Simulation summary

Within DFT (r2SCAN), PdAl3 [P2_1/m] is found to have a principal component of the electric field gradient at the palladium site of -4.85 ×10²¹ V/m², an asymmetry parameter η of the Pd EFG tensor of 0.61, a modulus of the palladium nuclear quadrupole coupling e²Qq/h of 77.5 MHz and a highest nuclear quadrupole resonance frequency of palladium of 21.9 MHz.
Within DFT (r2SCAN), Sc12HfIn3 [P4/mmm] is found to have a volume per atom of 23 Å³ per atom.
SrHfSb2 [R-3m] was studied in r2SCAN+rVV10, where its closest Hf–Sb contact distance equals 2.94 Å and its closest Sr–Sb contact distance equals 3.28 Å.
Within DFT (r2SCAN), CrFe2Rh3 [Cmmm] is found to have a bulk resistivity times mean free path along the axis where the product is largest of 21.8 ×10⁻¹⁶ Ω m² and a current spin polarization of 30 %.
Within r2SCAN+U, Eu2Mn(BO3)2 [C2/m] is found to have a site-projected magnetic moment of Eu of 6.77 μB and a site-projected magnetic moment of Mn of -4.24 μB.
ZrCrAl6 [P4/mmm] was studied in DFT (r2SCAN), where its 11 component of the elastic stiffness tensor in Voigt notation equals 194 GPa, its 12 component of the elastic stiffness tensor in Voigt notation equals 74.4 GPa, its 13 component of the elastic stiffness tensor in Voigt notation equals 47.9 GPa, its 33 component of the elastic stiffness tensor in Voigt notation equals 219 GPa, its 44 component of the elastic stiffness tensor in Voigt notation equals 97.1 GPa and its 66 component of the elastic stiffness tensor in Voigt notation equals 121 GPa.
CeAcBeN3 [P2_1/m] was studied in DFT (r2SCAN), where its electron effective mass equals 0.94 m₀.
Within r2SCAN+rVV10, Ba2C2At [C2/c] is found to have a minimum C–C interatomic distance of 1.28 Å, a closest Ba–C contact distance of 2.78 Å and a closest Ba–At contact distance of 3.67 Å.
Tl3Ca2OsO6 [C2/m] was studied in DFT (r2SCAN), where its heat of formation equals -1.7 eV per atom.
Within DFT (r2SCAN), Ti4AuSnC2 [P-6m2] is found to have a n(Ti 3d) per atom summed over filled states of 2.8, a centre of gravity of the occupied Ti 3d states with respect to the Fermi energy of -2.42 eV, a n(Au 5d) per atom summed over filled states of 9.6, a centre of gravity of the occupied Au 5d states with respect to the Fermi energy of -4.68 eV, a n(Sn 5s) per atom summed over filled states of 1.4 and a centre of gravity of the occupied Sn 5s states with respect to the Fermi energy of -7.77 eV.
Ca2MgZn3Ga4 [P-4m2] was studied in DFT (r2SCAN), where its unscreened plasma energy of the conduction electrons equals 5.93 eV, its minimum Drude plasma frequency over polarization directions equals 5.14 eV, its first (lowest) plasmon energy equals 12.93 eV, its plasmonic FOM (−Re ε/Im ε) at 633 nm equals 0.23, its fraction of incident sunlight absorbed by an opaque specimen equals 36 % and its VLT (10 nm film) equals 23 %.
Within DFT (r2SCAN), Ba3AlN3 [P2_1/c] is found to have a closest Al–N contact distance of 1.93 Å and a closest Ba–N contact distance of 2.59 Å.